Simulation summary

| crystal | symmetry | system | functional | result | experiment |
|---|---|---|---|---|---|
| zirconium disulfide | Fm$\bar{3}$m | - | LAK | theoretical electronic band gap 0.42 eV | ZrS2 (phase not stated): band gap 1.68 eV (indirect) |
| In4SbAs2P | Cm | 1 + 1 superlattice | PET-OMat-S (machine-learned potential) | polycrystalline transverse sound velocity 2.121 km/s; Θ$_D$ (elastic) 225.2 K | - |
| YLuGe$_2$ | Pmma | 1/1 superlattice | DFT-r2SCAN | D(E) averaged from about 0.4 eV below to about 0.4 eV above E$_F$ 0.436 states/eV per atom | - |
| HfScRu | Pmma | 2/2 superlattice | PET-OMAD-S (machine-learned potential) | V/N 18.4 Å³ per atom | - |